r²SCAN run on ScGe₂NbO₈ (I4̄) (remark: doubtful: it includes the strain energy of another functional's geometry) finished: energy of formation = -2.58 eV/atom
LDA run on PdAg2Sn (Fm-3m) (remark: doubtful: it includes the strain energy of another functional's geometry) finished: energy of formation = -0.08 eV/atom
LDA run on SnPtS4 (P3m1) finished: energy of formation = -0.52 eV/atom
LAK run on Hf₅ZrN₆ (P3̄m1) (remark: doubtful: it includes the strain energy of another functional's geometry) finished: energy of formation = -1.81 eV/atom
PET-OMat-S (machine-learned potential) run on SnPb₃Se₂Te₂ (Pm) (remark: doubtful: it includes the strain energy of another functional's geometry) finished: energy of formation = -0.44 eV/atom
PBEsol run on InAl4GaN6 (P3m1) finished: energy of formation = -1.05 eV/atom
LDA run on RuCo₂PdSi₈ (Pmmm) (remark: doubtful: it includes the strain energy of another functional's geometry) finished: energy of formation = -0.47 eV/atom
PBE run on Ba₃HfTi₂O₉ (Amm2) (remark: doubtful: it includes the strain energy of another functional's geometry) finished: energy of formation = -3.20 eV/atom
MACE-MPA-0 (machine-learned potential) run on LiPO₃ (lithium metaphosphate) (R3̄c) finished: energy of formation = -2.17 eV/atom; vs expt.: LiPO3 (monoclinic, P2/c): formation enthalpy = -1254.8 kJ/mol (298 K)
PBEsol run on CsRbNaScF₆ (P4₂/mmc) finished: energy of formation = -3.34 eV/atom
optB88-vdW run on ordered GeBi₂Se₁.₅Te₂.₅ (R3m) finished: energy of formation = -0.06 eV/atom
r²SCAN run on CuGaBr₄ (C2/m) (remark: doubtful: it includes the strain energy of another functional's geometry) finished: energy of formation = -0.77 eV/atom
PBEsol+D3(BJ) run on Mg₂PI (R3m) finished: energy of formation = -0.69 eV/atom
PBEsol run on ordered Ca₀.₅Sr₀.₅O (P4/mmm) finished: energy of formation = -2.90 eV/atom
rev-vdW-DF2 run on Mn₂AsCl (P4mm) finished: energy of formation = -0.16 eV/atom
PET-OMat-S (machine-learned potential) run on Ta₃MoC₄ (Pm3̄m) finished: energy of formation = -0.44 eV/atom